Calculated properties

[HSE06] Ga on Si's site near the interface of Si3N4 on the polar faces of GaN, 1.7 Å into the amorphous Si3N4 from interface 1, the Ga face, (0001), of GaN against Si3N4, at a site bonded to 4 N (remark: one site in one model): net spin polarization N↑ − N↓ in charge state -1 = 0.00 μB, shortest interatomic distance from the Ga atom to a bonded neighbour, N, charge state -1 = 1.869 Å, IAO-based partial atomic charge on Ga at total charge -1 = 0.87 e
[HSE06] C_i near the nitrided SiO2/4H-SiC(11-20) interface, interface 2, site 0.9 Å inside 4H-SiC, bonding (1C, 2Si) at +2 and 4Si at -2 (remark: one site in one model; its depth differs with its charge): net spin polarization N↑ − N↓ in charge state +2 = 0.00 μB, distance from the C atom to its nearest bonded neighbour, C, charge state +2 = 1.257 Å, IAO-based partial atomic charge on C at total charge +2 = -0.31 e
[HSE06-D3(BJ) on r²SCAN+rVV10 geometries] one P atom on a suspended h-BN monolayer with a N-centred tetravacancy (the N and its three nearest neighbours removed), position: landing site (remark: bonds of the sheet break open): total spin magnetic moment = 1 μB, magnitude of the largest atomic moment opposing the main one, in its PAW sphere = 0.57 μB, maximum local moment magnitude, PAW-sphere integrated = 0.59 μB, calculated gap between the highest occupied and lowest unoccupied states at Γ for a sheet supercell of 68 atoms = 1.49 eV
[HSE06] Ta_Hf defect near the interface between amorphous HfO2 and the amorphous SiO2 beneath it, z = 0.1 Å into a-HfO2 (z = 0 at interface 2), bonding neighbors: 7 O (remark: one site in one model): net spin polarization N↑ − N↓ in charge state -4 = 1 μB, shortest interatomic distance from the Ta atom to a bonded neighbour, O, charge state -4 = 1.897 Å, IAO-based partial atomic charge on Ta at total charge -4 = 1.12 e, maximum on-site spin moment from Hirshfeld partitioning, on Ta, charge state -4 = 0.57 μB
[HSE06] H-containing Si vacancy near the interface of Si3N4 on (001) Si, 3.8 Å on the silicon side of interface no. 1 (remark: one site in one model): net spin polarization N↑ − N↓ in charge state +3 = 0.00 μB, shortest interatomic distance from the H atom to a bonded neighbour, Si, charge state +3 = 1.515 Å, IAO-based partial atomic charge on H at total charge +3 = -0.12 e